DFT results

## a Ga dangling bond (backed by three N) with Si in place of the Ga near the interface of SiO2 on the polar faces of GaN, 0.7 Å into the GaN from interface 1, the Ga face, (0001), of GaN against SiO2
HSE06 hybrid DFT results
remark: one site in one model
net spin magnetic moment in charge state +1: 1 μ_B
closest-neighbor bond length of the Si atom, to N, charge state +1: 1.756 Å
IAO charge of the Si atom, charge state +1: 1.13 e
Hirshfeld spin on the main spin-bearing atom, Si, q = +1: 0.58 μ_B

## a Ga dangling bond (backed by three As) near the interface of HfO2 on GaAs(110), 0.9 Å into the GaAs from interface 2, the lower (110) face of GaAs against HfO2
HSE06 hybrid DFT results
remark: one site in one model
net spin magnetic moment in charge state 0: 1 μ_B
closest-neighbor bond length of the Ga atom, to As, charge state 0: 2.507 Å
IAO charge of the Ga atom, charge state 0: -0.02 e
Hirshfeld spin on the main spin-bearing atom, Ga, q = 0: 0.43 μ_B

## defect complex of an oxygen vacancy and an added nitrogen atom near the a-HfO2/a-In2O3 heterointerface, 5.4 Å into the a-HfO2 from interface 1
HSE06 hybrid DFT results
remark: one site in one model
net spin magnetic moment in charge state 0: 1 μ_B
closest-neighbor bond length of the N atom, to Hf, charge state 0: 2.02 Å
IAO charge of the N atom, charge state 0: -0.64 e
Hirshfeld spin on the main spin-bearing atom, N, q = 0: 0.73 μ_B

## a Ge vacancy near the interface of SiO2 on Si0.75Ge0.25(001) strained to Si, 0.5 Å into the Si0.75Ge0.25 from interface 1, at a site bonded to 1 Ge + 3 Si
HSE06 hybrid DFT results
remark: one site in one model
net spin magnetic moment in charge state -1: 1 μ_B
minimum Si–Si distance across the vacancy (q = -1): 2.50 Å
Hirshfeld spin on the main spin-bearing atom, Si, q = -1: 0.23 μ_B